RbNaSe (rubidium sodium selenide) in #129, (100) face, 9.6 Å thin film by HSEsol → valence band maximum below the vacuum level 4.10 eV
ZrReS4, Nb substituting for Re in a sheet, 1 in 6 by HSE06 → valence band maximum below the vacuum level 5.93 eV
TaTi2O6 (tantalum titanium oxide) in #136, (001) face, 4.5 Å thin film by r²SCAN+D3(BJ)-ATM → valence band maximum below the vacuum level 4.18 eV
BeSe (beryllium selenide), atomically thin sheet by PBEsol → valence band maximum below the vacuum level 5.66 eV
ordered In0.25Al0.75Sb (010) in #8, 8.9 Å thin film by HSE06 → valence band maximum below the vacuum level 5.20 eV
Hg4TeSO8 in #3, atomically thin sheet, 2 monolayers by r²SCAN+D3(BJ) (remark: doubtful) → valence band maximum below the vacuum level 8.39 eV
AuCoF6, sheet by HSEsol → valence band maximum below the vacuum level 10.34 eV
ScTeI in #59, atomically thin sheet, 2 monolayers by rVV10 → valence band maximum below the vacuum level 5.33 eV
SrZrPI (11-20) in #160, 4.0 Å thin film by r2SCAN → valence band maximum below the vacuum level 2.61 eV
BiAsSe3 in #160, atomically thin sheet, 1L by HSE06 → valence band maximum below the vacuum level 6.13 eV
ordered Ga0.25Al0.75P0.75As0.25, (11-20) thin film, around 10 Å in thickness, indices relative to the ordered structure's axes, outermost As exchanged for N by r2SCAN → valence band maximum below the vacuum level 5.80 eV
beta-ZnMoO4 (110), 7.2 Å thin film by r2SCAN → valence band maximum below the vacuum level 8.21 eV
Ca4FeO5 (calcium iron oxide) in #87, (001) face, 9.4 Å thin film by TASK → valence band maximum below the vacuum level 0.57 eV
NaLiBe2P2 in P-3m1, (11-20) surface, 7.3 Å film by LDA → valence band maximum below the vacuum level 4.77 eV
NiV2O6 in Amm2, (010) surface, 8.0 Å film by HSEsol → valence band maximum below the vacuum level 8.17 eV
WSSe in Pnma, sheet, 3 layers by r2SCAN → valence band maximum below the vacuum level 5.17 eV